Computed values

ordered Mg0.75Hg0.25Te0.5Se0.5 [No. 35] | DFT-HSE06 | formation energy -0.97 eV atom⁻¹